Computed values

We ran DFT (PBEsol) on Ta substituting for Fe in L12 Ni3Fe (space group Pm-3m) (1 in 8) and found that its density of states within about 0.4 eV of the Fermi level is 0.858 states/eV per atom, its spin polarisation near the Fermi level is -49.69 %, its net spin moment of the cell is 33.05 μB and its largest spin moment on one atom is 2.952 μB.

When a neutral Ir-on-Co antisite defect (next to 4 Si) in orthorhombic IrCo3Si2 (space group Pmc21) (24-atom supercell) is calculated with hybrid DFT (HSE06) (remark: doubtful: the cells may be in different spin or electronic states, so their differences needn't come from the stated change), the density of states within about 0.4 eV of the Fermi level is 0.235 states/eV per atom, the spin polarisation near the Fermi level is -19.33 %, the net spin moment of the cell is 11.75 μB and the largest spin moment on one atom is 1.864 μB.

We ran DFT (r2SCAN) on Mn at the Co position (site 1 of 2) in hexagonal Ru7Co3 (space group P-6m2) (16.7% Mn doping) and found that its density of states within about 0.4 eV of the Fermi level is 0.845 states/eV per atom, its spin polarisation near the Fermi level is -9.00 % and its largest spin moment on one atom is 3.373 μB.

When a neutral Nb vacancy defect in hexagonal Nb2WCN2 (space group P-6m2) (24-atom supercell) is calculated with SCAN, the density of states within about 0.4 eV of the Fermi level is 0.207 states/eV per atom.

When monoclinic Pd2Au4In3 (space group C2/c) is calculated with MS-B86bl, the density of states within about 0.4 eV of the Fermi level is 0.297 states/eV per atom.

When Sr at the Ca position in tetragonal calcium disilicide (1 of 18 replaced) is calculated with DFT (r2SCAN), the density of states within about 0.4 eV of the Fermi level is 0.265 states/eV per atom.

We ran DFT (r2SCAN) on rhombohedral Cu2Al5 (space group R-3m) and found that its density of states within about 0.4 eV of the Fermi level is 0.328 states/eV per atom.

When As substituting for Si in CaAl2Si2 (space group P63/mmc) (1 in 12) is calculated with SOGGA, the density of states within about 0.4 eV of the Fermi level is 0.205 states/eV per atom.

We ran DFT (LDA) on Al at the Ge position in tetragonal CuTiGe (space group I4/mmm) (1 of 18 replaced) and found that its density of states within about 0.4 eV of the Fermi level is 0.463 states/eV per atom.

We ran hybrid DFT (HSE06) on a neutral In vacancy defect (next to 12 Cu, 1 In and 3 Sn) in trigonal Cu8In3Sn (space group P3m1) (36-atom supercell) and found that its density of states within about 0.4 eV of the Fermi level is 0.224 states/eV per atom.

We ran DFT (r2SCAN) on Sc at the Co position in tetragonal Co2B (dicobalt boride) (space group I4/mcm) (1 of 16 replaced) and found that its density of states within about 0.4 eV of the Fermi level is 0.643 states/eV per atom, its spin polarisation near the Fermi level is -55.95 %, its net spin moment of the cell is 17.66 μB and its largest spin moment on one atom is 1.622 μB.

When hexagonal Cu2Sn3 (space group P63/mmc) is calculated with MS-PBEl, the density of states within about 0.4 eV of the Fermi level is 0.395 states/eV per atom.

When a neutral Zn vacancy defect (3-fold site) in monoclinic MgScZn3 (space group P21/m) (40-atom supercell) is calculated with DFT (LDA), the density of states within about 0.4 eV of the Fermi level is 0.561 states/eV per atom.

We ran hybrid DFT (HSE06) on MgRu6As4 (space group P-6m2) and found that its density of states within about 0.4 eV of the Fermi level is 0.379 states/eV per atom.

When hexagonal MnHgSe2 (space group P63/mmc) is calculated with mBEEF, the density of states within about 0.4 eV of the Fermi level is 0.195 states/eV per atom, the spin polarisation near the Fermi level is 64.84 % and the largest spin moment on one atom is 3.418 μB.

We ran r²SCAN+rVV10 on IrCoNiAl3 (space group Amm2) and found that its density of states within about 0.4 eV of the Fermi level is 0.277 states/eV per atom, its spin polarisation near the Fermi level is 26.81 % and its largest spin moment on one atom is 1.085 μB.

When tetragonal TiRhCu2 (space group P4/mmm) is calculated with DFT (r2SCAN), the density of states within about 0.4 eV of the Fermi level is 0.860 states/eV per atom.

When Si substituting for Mo in Mo (space group Im-3m) (1 in 32) is calculated with r²SCAN+SOC, the density of states within about 0.4 eV of the Fermi level is 0.572 states/eV per atom.

We ran AM05 on monoclinic Ni10HgAu (space group C2/m) and found that its density of states within about 0.4 eV of the Fermi level is 1.548 states/eV per atom, its spin polarisation near the Fermi level is -54.20 % and its largest spin moment on one atom is 0.534 μB.

We ran vdW-DF-cx on Al substituting for Fe in FeAuZn (space group P4/nmm) (1 in 8) and found that its density of states within about 0.4 eV of the Fermi level is 0.510 states/eV per atom, its spin polarisation near the Fermi level is -29.59 %, its net spin moment of the cell is 15.97 μB and its largest spin moment on one atom is 2.396 μB.

When tetragonal Ta4NbGe3 (space group I4/mcm) is calculated with DFT (r2SCAN), the density of states within about 0.4 eV of the Fermi level is 0.480 states/eV per atom.

When Pt at the Ni position (site 1 of 3) in monoclinic Ni5AuAgIn5 (space group Cm) (1 of 15 replaced) is calculated with hybrid DFT (HSE06), the density of states within about 0.4 eV of the Fermi level is 0.328 states/eV per atom.

We ran optB88-vdW on Ge at the C position (next to 3 Ta and 3 Ti) in rhombohedral Ta3Ti2V2C7 (space group R-3m) (14.3% Ge doping) and found that its density of states within about 0.4 eV of the Fermi level is 0.434 states/eV per atom.

When Pt at the Ir position in monoclinic SrLaIr (space group P21/m) (1 of 8 replaced) is calculated with vdW-DF-C09, the density of states within about 0.4 eV of the Fermi level is 0.582 states/eV per atom.

We ran TM on Sr at the W position in monoclinic WP2 (tungsten diphosphide) (space group C2/m) (1 of 12 replaced) and found that its density of states within about 0.4 eV of the Fermi level is 0.342 states/eV per atom.

We ran HSE03 on Ga at the Hf position (4-fold site) in tetragonal Hf3Si2 (space group P4/mbm) (1 of 18 replaced) and found that its density of states within about 0.4 eV of the Fermi level is 0.455 states/eV per atom.

When orthorhombic YPt5Pd2 (space group Pbam) is calculated with optB88-vdW, the density of states within about 0.4 eV of the Fermi level is 1.059 states/eV per atom.

We ran vdW-DF2 on trigonal Cr2TiW2N5 (space group P3m1) and found that its density of states within about 0.4 eV of the Fermi level is 0.683 states/eV per atom.

When Zr at the Hf position in rhombohedral Hf2PSe2 (space group R-3m) (1 of 14 replaced) is calculated with r²SCAN+D3(BJ), the density of states within about 0.4 eV of the Fermi level is 0.278 states/eV per atom.

We ran HSE12s on monoclinic Ta10W (space group C2/m) and found that its density of states within about 0.4 eV of the Fermi level is 1.022 states/eV per atom.

When Au substituting for Mo in D019 MoCo3 (space group P63/mmc) (1 in 6) is calculated with MS-B86bl, the density of states within about 0.4 eV of the Fermi level is 0.826 states/eV per atom, the spin polarisation near the Fermi level is -17.59 %, the net spin moment of the cell is 14.92 μB and the largest spin moment on one atom is 1.185 μB.

We ran optB88-vdW on a neutral Mo vacancy defect in orthorhombic MoSi3C4 (space group Pmm2) (32-atom supercell) and found that its density of states within about 0.4 eV of the Fermi level is 0.286 states/eV per atom.